Computed values

We ran DFT-r2SCAN on Sr2CrMoO6 [I4/mmm] and found that its volume is 12.0 Å³/atom.